crystal & space group & theory & remark & energy of mixing from Pt3Pd2 and Pt3Li2 in the R-3m structure [meV/atom] \\
\hline
Pt$_{6}$Li$_{3}$Pd & Pm, monoclinic & LAK & doubtful: it includes the strain energy of another functional's geometry & 0.141 \\